{"compound": "β-SiC", "system": "Ta replacing C (Ta_C), under the most favourable growth conditions for the dopant, Δμ_Ta = -0.98 eV and Δμ_C = -0.39 eV relative to the elemental phases", "method": "r2SCAN with HSE06 band edges", "remark": "not converged with the cell's size; an unsure finite-size correction; not checked against measurements", "defect formation energy of the +4 charge state for E_F at the valence band edge [eV]": 6.28, "defect formation energy of the +3 charge state for E_F at the valence band edge [eV]": 5.77}